Calculated properties

Compound & System & Method & Remark & E − E_Pca2_1 [meV per formula unit] \\
\hline
antipolar orthorhombic (Pbca) Hf0.5Zr0.5O2 with Ca on 3.12% of the cation sites and W on 3.12% of the cation sites & stress-free, one quasi-random Hf15Zr15CaWO64 cell & r²SCAN & not checked against measurements & -12.7 \\
monoclinic (P21/c) Hf0.5Zr0.5O2 with Mg on 6.25% of the cation sites and Nb on 12.5% of the cation sites & stress-free, one quasi-random Hf13Zr13Nb4Mg2O64 cell & GGA-PBEsol & not checked against measurements & -68.2 \\